Relaxed structures from a DFT study of Mn on Ge's site at the Lomer edge dislocation in Ge (Fd-3m)

They can include metastable forms and reference structures, such as a clean host or a free molecule. Learned potentials proposed many of the starting structures, and made any amorphous part.

The defect in the dipole's cell (Ge559Mn, net moment 3 μB), relaxed in r2SCAN:
560
Lattice="19.962 -20.1924 -2.0262 19.9653 20.1924 1.9898 0 0 16.0607" pbc="T T T"
Ge 20.049 -18.035 -0.015
Ge 18.169 -16.551 -0.017
Ge 22.153 -16.59 -0.02
Ge 20.486 -12.271 -0.018
Ge 24.498 -12.27 -0.023
Ge 16.582 -12.211 -0.014
Ge 12.651 -12.086 -0.012
Ge 10.636 -10.762 -0.01
Ge 14.656 -10.765 -0.014
Ge 18.555 -10.794 -0.016
Ge 22.495 -10.821 -0.022
Ge 26.566 -10.847 -0.026
Ge 8.645 -6.771 -0.008
Ge 12.639 -6.772 -0.012
Ge 16.516 -6.609 -0.015
Ge 20.392 -6.491 -0.02
Ge 24.427 -6.452 -0.024
Ge 28.561 -6.308 -0.027
Ge 32.67 -6.311 -0.027
Ge 10.643 -5.475 -0.009
Ge 6.783 -5.261 -0.006
Ge 14.505 -5.266 -0.013
Ge 18.353 -5.057 -0.018
Ge 22.334 -5.034 -0.021
Ge 26.401 -4.957 -0.025
Ge 34.839 -4.969 -0.026
Ge 30.615 -4.778 -0.028
Ge 9.399 -1.308 -0.01
Ge 11.89 -1.313 -0.011
Ge 5.646 -0.811 -0.003
Ge 15.65 -0.822 -0.018
Ge 1.61 -0.744 0.002
Ge 19.684 -0.748 -0.02
Ge 23.726 -0.695 -0.022
Ge 37.498 -0.694 -0.03
Ge 27.83 -0.555 -0.025
Ge 33.391 -0.555 -0.029
Ge 19.687 -19.444 1.992
Ge 22.333 -15.156 1.988
Ge 18.353 -15.133 1.991
Ge 20.391 -13.699 1.989
Ge 24.423 -13.737 1.984
Ge 16.513 -13.583 1.993
Ge 10.632 -9.425 1.997
Ge 14.655 -9.424 1.993
Ge 18.554 -9.398 1.991
Ge 22.496 -9.368 1.985
Ge 26.567 -9.342 1.982
Ge 30.605 -9.335 1.979
Ge 8.614 -8.1 2
Ge 12.648 -8.103 1.995
Ge 16.582 -7.98 1.993
Ge 20.484 -7.919 1.988
Ge 24.497 -7.919 1.984
Ge 28.58 -7.827 1.981
Ge 10.643 -4.173 1.997
Ge 6.872 -3.898 2.001
Ge 14.418 -3.905 1.994
Ge 18.169 -3.639 1.988
Ge 22.153 -3.6 1.985
Ge 26.27 -3.495 1.982
Ge 34.962 -3.5 1.977
Ge 30.615 -3.241 1.979
Ge 8.874 -2.595 1.998
Ge 12.417 -2.6 1.997
Ge 5.201 -2.204 2.006
Ge 16.095 -2.218 1.992
Ge 20.048 -2.155 1.989
Ge 24.07 -2.112 1.986
Ge 37.161 -2.119 1.975
Ge 28.242 -1.971 1.982
Ge 32.987 -1.975 1.977
Ge 8.279 1.976 2.002
Ge 13.012 1.968 1.993
Ge 4.107 2.115 2.006
Ge 17.182 2.11 1.988
Ge 21.204 2.154 1.985
Ge 25.154 2.219 1.984
Ge 36.061 2.22 1.976
Ge 28.834 2.603 1.98
Ge 32.378 2.6 1.98
Ge 10.643 3.243 1.997
Ge 6.304 3.498 2.002
Ge 14.981 3.491 1.992
Ge 19.098 3.599 1.989
Ge 23.081 3.641 1.987
Ge 26.83 3.907 1.982
Ge 34.381 3.904 1.977
Ge 30.606 4.176 1.98
Ge 8.618 7.829 1.999
Ge 12.668 7.826 1.994
Ge 16.73 7.885 1.97
Ge 20.75 7.917 1.981
Ge 24.652 7.985 1.985
Ge 28.586 8.109 1.983
Ge 10.643 9.335 1.997
Ge 14.68 9.336 1.993
Ge 18.711 9.329 1.99
Ge 22.673 9.408 1.995
Ge 26.577 9.433 1.986
Ge 24.733 13.596 1.988
Ge 16.855 13.723 2.009
Ge 20.941 13.715 2.004
Ge 18.957 15.14 1.996
Ge 22.919 15.178 1.966
Ge 20.049 -18.035 3.999
Ge 18.168 -16.551 3.998
Ge 22.153 -16.59 3.996
Ge 20.486 -12.271 3.997
Ge 24.499 -12.27 3.992
Ge 16.582 -12.211 4.001
Ge 12.652 -12.086 4.002
Ge 10.637 -10.762 4.004
Ge 14.657 -10.765 4.001
Ge 18.555 -10.794 3.999
Ge 22.496 -10.821 3.993
Ge 26.567 -10.847 3.99
Ge 8.646 -6.769 4.007
Ge 12.64 -6.772 4.002
Ge 16.516 -6.608 4
Ge 20.392 -6.491 3.995
Ge 24.427 -6.452 3.991
Ge 28.561 -6.308 3.988
Ge 32.672 -6.311 3.983
Ge 10.644 -5.473 4.005
Ge 6.783 -5.26 4.008
Ge 14.505 -5.266 4.002
Ge 18.353 -5.057 3.997
Ge 22.334 -5.034 3.994
Ge 26.401 -4.957 3.99
Ge 34.842 -4.97 3.979
Ge 30.616 -4.779 3.986
Ge 9.4 -1.308 4.006
Ge 11.891 -1.313 4.005
Ge 5.647 -0.81 4.015
Ge 15.65 -0.822 3.999
Ge 1.611 -0.745 4.015
Ge 19.684 -0.747 3.996
Ge 23.726 -0.694 3.993
Ge 37.498 -0.694 3.981
Ge 27.83 -0.556 3.99
Ge 33.391 -0.555 3.983
Ge 7.871 0.563 4.01
Ge 13.421 0.554 4.002
Ge 3.764 0.698 4.015
Ge 17.527 0.694 3.997
Ge 21.569 0.748 3.994
Ge 25.602 0.822 3.992
Ge 35.619 0.821 3.982
Ge 29.361 1.313 3.987
Ge 31.854 1.311 3.986
Ge 10.645 4.778 4.005
Ge 6.436 4.96 4.01
Ge 14.85 4.95 4.001
Ge 18.916 5.033 3.995
Ge 22.891 5.058 3.993
Ge 26.74 5.27 3.989
Ge 34.468 5.266 3.985
Ge 30.605 5.478 3.987
Ge 8.592 6.31 4.007
Ge 12.694 6.308 4.003
Ge 16.819 6.445 3.998
Ge 20.854 6.495 3.995
Ge 24.725 6.614 3.992
Ge 28.605 6.776 3.989
Ge 32.603 6.775 3.985
Ge 14.685 10.844 4
Ge 18.788 10.75 3.983
Ge 22.62 10.824 3.988
Ge 26.564 10.778 3.992
Ge 16.787 12.222 4
Ge 24.618 12.219 3.993
Mn 20.671 12.318 4.011
Ge 12.671 12.359 4.004
Ge 19.117 16.582 4.004
Ge 23.104 16.563 4.002
Ge 21.215 18.038 3.997
Ge 19.684 -19.439 6.009
Ge 22.333 -15.155 6.003
Ge 18.352 -15.132 6.006
Ge 20.391 -13.698 6.004
Ge 24.424 -13.737 6
Ge 16.513 -13.583 6.008
Ge 10.639 -9.426 6.012
Ge 14.658 -9.425 6.008
Ge 18.557 -9.398 6.006
Ge 22.498 -9.368 6
Ge 26.571 -9.342 5.997
Ge 30.612 -9.334 5.994
Ge 8.626 -8.102 6.013
Ge 12.653 -8.103 6.01
Ge 16.584 -7.98 6.007
Ge 20.486 -7.919 6.003
Ge 24.5 -7.919 5.999
Ge 28.585 -7.827 5.995
Ge 10.644 -4.173 6.013
Ge 6.87 -3.896 6.015
Ge 14.419 -3.905 6.01
Ge 18.169 -3.639 6.004
Ge 22.154 -3.6 6.001
Ge 26.27 -3.494 5.997
Ge 34.96 -3.501 5.987
Ge 30.614 -3.241 5.993
Ge 8.875 -2.596 6.014
Ge 12.417 -2.601 6.013
Ge 5.213 -2.188 6.036
Ge 16.096 -2.219 6.007
Ge 20.048 -2.155 6.004
Ge 24.07 -2.112 6.001
Ge 37.152 -2.11 5.988
Ge 28.242 -1.971 5.997
Ge 32.985 -1.975 5.989
Ge 8.28 1.977 6.018
Ge 13.012 1.968 6.01
Ge 4.108 2.115 6.022
Ge 17.182 2.11 6.005
Ge 21.204 2.155 6.001
Ge 25.154 2.219 5.999
Ge 36.062 2.219 5.99
Ge 28.834 2.603 5.994
Ge 32.379 2.6 5.993
Ge 10.644 3.243 6.013
Ge 6.305 3.499 6.018
Ge 14.981 3.491 6.01
Ge 19.098 3.599 6.004
Ge 23.081 3.641 6.001
Ge 26.83 3.907 5.996
Ge 34.381 3.904 5.992
Ge 30.607 4.176 5.994
Ge 8.619 7.829 6.015
Ge 12.669 7.827 6.012
Ge 16.735 7.892 6.021
Ge 20.749 7.92 6.004
Ge 24.651 7.989 5.996
Ge 28.587 8.109 5.995
Ge 10.644 9.335 6.013
Ge 14.682 9.339 6.008
Ge 18.718 9.342 5.997
Ge 22.672 9.413 5.992
Ge 26.579 9.432 5.996
Ge 24.732 13.599 5.997
Ge 16.861 13.724 5.993
Ge 20.955 13.728 5.993
Ge 18.964 15.142 6.013
Ge 22.924 15.19 6.044
Ge 20.048 -18.031 8.016
Ge 22.153 -16.587 8.011
Ge 18.167 -16.549 8.014
Ge 20.487 -12.27 8.012
Ge 24.5 -12.27 8.007
Ge 16.583 -12.211 8.016
Ge 12.654 -12.087 8.018
Ge 10.641 -10.763 8.019
Ge 14.658 -10.765 8.016
Ge 18.556 -10.794 8.014
Ge 22.497 -10.821 8.008
Ge 26.569 -10.846 8.005
Ge 8.642 -6.771 8.021
Ge 12.638 -6.772 8.018
Ge 16.516 -6.609 8.015
Ge 20.392 -6.491 8.01
Ge 24.427 -6.452 8.006
Ge 28.56 -6.307 8.003
Ge 32.666 -6.308 7.999
Ge 10.64 -5.475 8.02
Ge 6.779 -5.26 8.021
Ge 14.504 -5.267 8.017
Ge 18.353 -5.057 8.012
Ge 22.334 -5.034 8.009
Ge 26.4 -4.957 8.005
Ge 34.825 -4.959 7.998
Ge 30.612 -4.776 8.002
Ge 9.4 -1.307 8.021
Ge 11.891 -1.314 8.02
Ge 5.654 -0.803 8.039
Ge 15.649 -0.822 8.014
Ge 1.607 -0.739 8.033
Ge 19.684 -0.747 8.011
Ge 23.726 -0.694 8.008
Ge 37.497 -0.691 7.999
Ge 27.83 -0.555 8.005
Ge 33.389 -0.556 7.998
Ge 7.876 0.567 8.03
Ge 13.421 0.554 8.018
Ge 3.765 0.699 8.032
Ge 17.527 0.693 8.012
Ge 21.569 0.747 8.009
Ge 25.602 0.822 8.007
Ge 35.616 0.822 7.997
Ge 29.361 1.313 8.001
Ge 31.854 1.311 8
Ge 10.646 4.779 8.021
Ge 14.846 4.945 8.023
Ge 6.436 4.961 8.025
Ge 18.915 5.031 8.013
Ge 22.893 5.057 8.008
Ge 26.741 5.271 8.002
Ge 34.468 5.266 8
Ge 30.605 5.478 8.001
Ge 8.593 6.311 8.022
Ge 12.694 6.308 8.019
Ge 16.815 6.435 8.023
Ge 20.856 6.491 8.01
Ge 24.726 6.614 8.007
Ge 28.607 6.777 8.003
Ge 32.603 6.775 8
Ge 14.693 10.848 8.014
Ge 18.768 10.825 7.991
Ge 22.682 10.802 8.006
Ge 26.584 10.771 8.005
Ge 24.659 12.219 8.001
Ge 16.764 12.271 8.009
Ge 20.769 12.305 7.999
Ge 12.678 12.364 8.017
Ge 19.108 16.595 8.016
Ge 23.117 16.595 8.039
Ge 21.21 18.044 8.016
Ge 19.684 -19.44 10.022
Ge 22.334 -15.154 10.019
Ge 18.353 -15.132 10.022
Ge 20.391 -13.698 10.019
Ge 24.424 -13.736 10.015
Ge 16.514 -13.583 10.024
Ge 10.639 -9.426 10.027
Ge 14.658 -9.425 10.024
Ge 18.557 -9.399 10.022
Ge 22.498 -9.368 10.016
Ge 26.571 -9.342 10.012
Ge 30.612 -9.334 10.009
Ge 8.626 -8.101 10.029
Ge 12.653 -8.103 10.026
Ge 16.584 -7.98 10.023
Ge 20.486 -7.919 10.018
Ge 24.5 -7.919 10.014
Ge 28.584 -7.826 10.011
Ge 10.64 -4.175 10.027
Ge 6.87 -3.901 10.031
Ge 14.418 -3.907 10.025
Ge 18.168 -3.64 10.019
Ge 22.153 -3.6 10.016
Ge 26.269 -3.494 10.012
Ge 34.954 -3.497 10.008
Ge 30.612 -3.24 10.009
Ge 8.871 -2.596 10.028
Ge 12.415 -2.604 10.026
Ge 5.197 -2.21 10.037
Ge 16.095 -2.22 10.021
Ge 20.047 -2.156 10.019
Ge 24.07 -2.112 10.016
Ge 37.149 -2.109 10.006
Ge 28.24 -1.97 10.013
Ge 32.982 -1.971 10.007
Ge 8.285 1.982 10.034
Ge 13.011 1.966 10.027
Ge 4.107 2.118 10.038
Ge 17.183 2.109 10.02
Ge 21.205 2.154 10.016
Ge 25.155 2.219 10.014
Ge 36.062 2.219 10.007
Ge 28.835 2.603 10.008
Ge 32.379 2.599 10.009
Ge 10.646 3.246 10.029
Ge 6.306 3.5 10.033
Ge 14.98 3.488 10.029
Ge 19.099 3.598 10.02
Ge 23.082 3.641 10.017
Ge 26.831 3.907 10.011
Ge 34.381 3.904 10.007
Ge 30.608 4.176 10.008
Ge 8.622 7.83 10.03
Ge 12.674 7.829 10.026
Ge 16.757 7.92 10.018
Ge 20.764 7.921 10.015
Ge 24.662 7.984 10.014
Ge 28.592 8.106 10.011
Ge 10.648 9.337 10.027
Ge 14.687 9.345 10.022
Ge 18.758 9.377 10.009
Ge 22.691 9.404 10.014
Ge 26.588 9.43 10.012
Ge 24.735 13.586 10.013
Ge 16.835 13.736 10.02
Ge 20.865 13.704 10.026
Ge 22.901 15.144 10.021
Ge 18.923 15.161 10.022
Ge 20.048 -18.034 12.031
Ge 18.168 -16.55 12.028
Ge 22.152 -16.589 12.025
Ge 20.487 -12.271 12.027
Ge 24.5 -12.27 12.022
Ge 16.583 -12.211 12.031
Ge 12.654 -12.087 12.033
Ge 10.641 -10.763 12.034
Ge 14.658 -10.765 12.031
Ge 18.556 -10.794 12.029
Ge 22.497 -10.821 12.024
Ge 26.569 -10.846 12.02
Ge 8.642 -6.772 12.038
Ge 12.638 -6.772 12.033
Ge 16.516 -6.609 12.031
Ge 20.392 -6.492 12.025
Ge 24.426 -6.452 12.021
Ge 28.56 -6.307 12.019
Ge 32.665 -6.309 12.017
Ge 10.64 -5.475 12.035
Ge 6.779 -5.261 12.04
Ge 14.504 -5.267 12.033
Ge 18.353 -5.058 12.027
Ge 22.334 -5.035 12.024
Ge 26.4 -4.957 12.02
Ge 34.824 -4.959 12.016
Ge 30.612 -4.776 12.017
Ge 9.399 -1.309 12.036
Ge 11.889 -1.319 12.034
Ge 5.651 -0.806 12.037
Ge 15.649 -0.824 12.028
Ge 1.608 -0.741 12.045
Ge 19.684 -0.748 12.026
Ge 23.726 -0.695 12.023
Ge 37.498 -0.693 12.015
Ge 27.83 -0.554 12.021
Ge 33.389 -0.556 12.017
Ge 13.419 0.548 12.031
Ge 7.874 0.565 12.036
Ge 3.765 0.699 12.043
Ge 17.527 0.691 12.027
Ge 21.57 0.746 12.024
Ge 25.602 0.823 12.022
Ge 35.617 0.822 12.015
Ge 29.361 1.314 12.017
Ge 31.855 1.312 12.018
Ge 10.648 4.78 12.036
Ge 6.437 4.962 12.04
Ge 14.855 4.957 12.031
Ge 18.918 5.034 12.026
Ge 22.895 5.059 12.023
Ge 26.744 5.267 12.019
Ge 34.469 5.265 12.015
Ge 30.607 5.476 12.017
Ge 8.595 6.311 12.037
Ge 12.698 6.311 12.034
Ge 16.829 6.455 12.028
Ge 20.858 6.495 12.026
Ge 24.733 6.611 12.022
Ge 28.609 6.774 12.019
Ge 32.604 6.774 12.015
Ge 14.69 10.848 12.032
Ge 18.758 10.82 12.027
Ge 22.691 10.796 12.024
Ge 26.586 10.769 12.021
Ge 24.662 12.218 12.023
Ge 16.758 12.273 12.031
Ge 20.763 12.276 12.03
Ge 12.676 12.366 12.034
Ge 19.105 16.595 12.032
Ge 23.09 16.557 12.031
Ge 21.208 18.041 12.029
Ge 19.686 -19.444 14.037
Ge 22.333 -15.156 14.034
Ge 18.352 -15.133 14.037
Ge 20.391 -13.699 14.034
Ge 24.423 -13.737 14.03
Ge 16.513 -13.583 14.039
Ge 10.639 -9.427 14.042
Ge 14.658 -9.425 14.039
Ge 18.556 -9.399 14.037
Ge 22.498 -9.368 14.031
Ge 26.57 -9.342 14.028
Ge 30.611 -9.334 14.025
Ge 8.626 -8.103 14.046
Ge 12.653 -8.103 14.041
Ge 16.584 -7.98 14.038
Ge 20.486 -7.919 14.034
Ge 24.5 -7.919 14.029
Ge 28.584 -7.827 14.026
Ge 10.642 -4.175 14.043
Ge 6.87 -3.898 14.047
Ge 14.417 -3.906 14.04
Ge 18.169 -3.64 14.034
Ge 22.153 -3.6 14.031
Ge 26.27 -3.495 14.027
Ge 34.958 -3.501 14.028
Ge 30.613 -3.241 14.026
Ge 8.873 -2.596 14.044
Ge 12.415 -2.603 14.043
Ge 5.209 -2.194 14.041
Ge 16.095 -2.22 14.037
Ge 20.048 -2.155 14.034
Ge 24.07 -2.112 14.031
Ge 37.152 -2.112 14.024
Ge 28.241 -1.97 14.028
Ge 32.985 -1.974 14.025
Ge 8.278 1.976 14.046
Ge 13.009 1.964 14.035
Ge 17.182 2.108 14.032
Ge 21.204 2.153 14.03
Ge 25.155 2.219 14.03
Ge 36.061 2.22 14.023
Ge 28.835 2.603 14.026
Ge 32.378 2.6 14.026
Ge 10.643 3.242 14.042
Ge 6.304 3.499 14.047
Ge 14.979 3.486 14.033
Ge 19.099 3.597 14.033
Ge 23.082 3.64 14.031
Ge 26.831 3.906 14.028
Ge 34.381 3.904 14.023
Ge 30.607 4.177 14.026
Ge 8.622 7.83 14.045
Ge 12.674 7.829 14.041
Ge 16.756 7.918 14.038
Ge 20.764 7.92 14.034
Ge 24.662 7.983 14.029
Ge 28.592 8.106 14.026
Ge 10.647 9.337 14.044
Ge 14.687 9.345 14.041
Ge 18.756 9.375 14.043
Ge 22.69 9.403 14.034
Ge 26.588 9.429 14.03
Ge 24.735 13.585 14.034
Ge 16.834 13.735 14.043
Ge 20.864 13.703 14.035
Ge 22.901 15.142 14.039
Ge 18.922 15.159 14.04
Ge 4.108 2.116 14.052
Ge 13.421 0.554 16.046
Ge 17.527 0.693 16.042
Ge 21.569 0.747 16.039
Ge 25.602 0.822 16.038
Ge 35.619 0.821 16.029
Ge 29.361 1.313 16.033
Ge 31.854 1.311 16.033
Ge 10.644 4.777 16.05
Ge 14.843 4.942 16.037
Ge 18.915 5.029 16.038
Ge 22.894 5.056 16.037
Ge 26.741 5.269 16.036
Ge 34.467 5.267 16.031
Ge 30.604 5.479 16.034
Ge 12.693 6.306 16.047
Ge 16.812 6.429 16.031
Ge 20.856 6.488 16.04
Ge 24.727 6.612 16.037
Ge 28.605 6.777 16.036
Ge 32.602 6.775 16.031
Ge 14.692 10.847 16.05
Ge 22.684 10.799 16.042
Ge 26.584 10.77 16.037
Ge 24.658 12.217 16.045
Ge 19.109 16.591 16.049
Ge 23.109 16.586 16.028
Ge 21.209 18.043 16.042
Ge 7.87 0.563 16.054
Ge 3.764 0.698 16.059
Ge 6.435 4.96 16.055
Ge 8.592 6.31 16.052
Ge 18.765 10.818 16.061
Ge 16.763 12.269 16.053
Ge 20.766 12.296 16.058
Ge 12.677 12.364 16.051
